First-principles data

hybrid DFT (HSE06) gives the (10-10) surface of Sc2Au3In in P-3m1 (4.1 Å film) a calculated energy band gap of 0.00 eV.
vdW-DF-cx predicts that the (101) face of VIr3In2 in P4/mmm (5.6 Å film) has a calculated energy band gap of 0.00 eV.
r2SCAN+D3(BJ) gives the (101) face of LaAgF4 in P4/mmm (13.2 Å film) an E_vac − E_VBM of 6.23 eV.
AM05 gives a Co dopant on a Rh site (12-fold site) in Rh3Al in P4/mbm (1 in 24) a DOS within ~0.4 eV of E_F of 0.926 states/eV per atom, a spin polarization near the Fermi level of -5.39 %, a total magnetization of the cell of 1.234 μ_B and a maximum atom-resolved spin moment of 1.233 μ_B.
DFT (r2SCAN) gives neutral Cr on the Mn site in MnCr2Se4 in Fd-3m (28-atom cell) an average outward breathing displacement of the defect's nearest neighbours of -0.018 Å and a maximum atomic displacement in the host lattice of 0.018 Å.
DFT (r2SCAN) predicts that a Cs dopant on a Fr site in FrNa2Cu3P2 in R-3m (1 in 4) has a lattice constant a of 5.217 Å, a c lattice constant of 23.91 Å, a mean dopant–neighbour distance over the 18 closest atoms of 3.962 Å and a change in cell volume per atom of -0.868 %.
hybrid DFT (HSE06) gives the (100) face of Sr2Pd in I4/mcm (14.9 Å film) a calculated energy band gap of 0.00 eV.
DFT (PBEsol) predicts that RhCo7 in P-6m2 has a DOS within ~0.4 eV of E_F of 1.103 states/eV per atom, a spin polarization near the Fermi level of -28.06 % and a maximum atom-resolved spin moment of 1.743 μ_B.
LDA+U predicts that Cu substituting for Mg in SrMg2F6 in P-31m (1 in 6) has a total magnetization of the cell of 1 μ_B and a maximum atom-resolved spin moment of 0.824 μ_B.
DFT (r2SCAN) predicts that the (010) face of KNaZnO2 in C2/c (9.6 Å film) has an electron affinity of 0.88 eV.
vdW-DF-C09 gives a Cl dopant on a Te site in ordered MoSe1.5Te0.5 in P-6m2 (1 in 6) (remark: doubtful) a total magnetization of the cell of 0.194 μ_B and a maximum atom-resolved spin moment of 0.040 μ_B.
DFT (r2SCAN) gives the (010) face of Cs2AgCl7 in I4/mmm (11.3 Å film) a surface energy σ of 0.12 J/m^2.
r2SCAN+D3(BJ) predicts that a sheet of Ga4Se3S in C2/m (3 layers) has a hole effective mass (harmonic mean over directions) of 5.729 m0.
rVV10 predicts that SnTeS in P42mc has a DOS within ~0.4 eV of E_F of 0.375 states/eV per atom, an arithmetic mean of the Voigt and Reuss shear moduli of 7.21 GPa, a Young's modulus E in the Hill approximation of 19.94 GPa, a ΔE_mix vs. P42/nmc SnS2 and P42/nmc SnTe2 of 57.49 meV per atom and a ν_H of 0.383.
DFT (r2SCAN) predicts that a Pt dopant on a Co site (site 1 of 2) in Ca3Co2O6 in R-3c (1 in 8) has a lattice constant a of 9.020 Å, a c lattice constant of 10.54 Å, a mean dopant–neighbour distance over the 6 closest atoms of 2.072 Å and a change in cell volume per atom of 1.232 %.
DFT (r2SCAN) gives Ni4Au3In3 in P2/m a cell volume per atom of 16.6 Å^3/atom.
DFT (r2SCAN) gives the (010) face of La3Rh2In3 in C2/m (9.6 Å film) a WF of 3.43 eV.
hybrid DFT (HSE06) predicts that CaNb6Sn6 in P6/mmm has a DOS within ~0.4 eV of E_F of 0.374 states/eV per atom.
DFT (PBEsol) gives La2MnRh4Ge3 in P-4m2 (remark: not the ground state) a DOS within ~0.4 eV of E_F of 0.644 states/eV per atom, a spin polarization near the Fermi level of -7.77 % and a maximum atom-resolved spin moment of 3.431 μ_B.
N12 predicts that Ti8Si in I4/mmm has a DOS within ~0.2 eV of E_F of 1.297 states/eV per atom.
DFT (PBEsol) gives neutral Zn on the Cd site (site 1 of 2) in MgCd2Zn4O7 in Cm (42-atom cell, from the pure elements) an energy of formation of -0.72 eV.
PET-OMAD-S (machine-learned potential) predicts that Au3Ag6In2 in C2/m has a formation enthalpy of -0.09 eV atom⁻¹.
hybrid DFT (HSE06) gives a neutral S vacancy defect (3-fold site) in RbPS3 in Immm (40-atom cell) an average outward breathing displacement of the defect's nearest neighbours of -0.326 Å and a maximum atomic displacement in the host lattice of 0.352 Å.
PBEsol+DMFT predicts that Fe3Co5 in P4mm has a long-time d-shell moment in the paramagnet (maximum over sites) of 2.353 μ_B and a max. instantaneous d moment of 2.646 μ_B.
hybrid DFT (HSE06) gives a Bi dopant on an Y site in hexagonal Y2O3 in P-3m1 (1 in 12) a lattice constant a of 3.660 Å, a c lattice constant of 5.869 Å, a mean dopant–neighbour distance over the 7 closest atoms of 2.474 Å and a change in cell volume per atom of 1.387 %.
hybrid DFT (HSE06) gives SrAg2Te2 in I4/mmm a lattice constant a of 4.300 Å, a c lattice constant of 15.12 Å, a crystallographic density D_x of 6.632 g/cc, an avg. NN distance r_NN of 3.039 Å and an average distance d_avg from Te to the 4 nearest atoms of 2.913 Å.
DFT (r2SCAN) predicts that a Cd dopant on an Al site in ordered In0.8Al0.2Sb in I-4 (1 in 4) (remark: doubtful) has a ΔE_sub of 0.66 eV.
rev-vdW-DF2 predicts that Y4Rh3Pd in P4/mmm has a DOS within ~0.4 eV of E_F of 0.533 states/eV per atom.
r2SCAN+D3(BJ)-ATM gives the (110) face of Ti3Ru2 in P4/mmm (4.3 Å film) (remark: doubtful: it includes the strain energy of another functional's geometry) a surface energy σ of 2.57 J/m^2.
r2SCAN+rVV10 gives Ag substituting for Cu in ZrCuGe in P4/nmm (1 in 8) a DOS within ~0.4 eV of E_F of 0.370 states/eV per atom.
MS-PBEl gives NbMoAs3 in Cm (remark: doubtful: it includes the strain energy of another functional's geometry) a formation enthalpy of -0.37 eV atom⁻¹.
hybrid DFT (HSE06) predicts that neutral La on the Ga site (4-fold site) in La2Ir4CuGa3 in P-4m2 (30-atom cell, from the pure elements) (remark: doubtful: it includes the strain energy of another functional's geometry) has an energy of formation of 0.58 eV.